[RPBE//rev-vdW-DF2] reaction Al(C2H5)3* → Al(C2H5)2* + C2H5* on Al-terminated RuAl(100) precovered with 2.5 acac per nm², 1.61 nm² cell, acac: acetylacetonate: E_TS − E(gas-phase reactant) = 2.68 eV
[LAK ΔSCF on r2SCAN geometries] amorphous In-Ga mixed oxide with a molar In-to-Ga ratio of 1:1, Ga atom (with a share of the trapped electrons; neighbours O at 1.84, 1.92 and 1.96 Å; nearest metal In at 2.62 Å; 1.5 Å from the defect) at an O vacancy holding one H (charge -1; as H on metal; the missing O was bonded to 2 In and 1 Ga; nearest metals Ga at 1.5 Å, In at 1.8 Å, In at 2.3 Å, Ga at 3.0 Å and Ga at 3.3 Å) (remark: not checked against measurements; a learned potential made the glass; it may ionize in a larger cell; metals trap two of the electrons, and in HSE06 such forms are almost never as stable as charge +1; without the cell's charged background, about 0.2 eV higher per unit of positive charge): ΔBE(Ga 2p) relative to the Ga mean in the defect-free film = -0.51 eV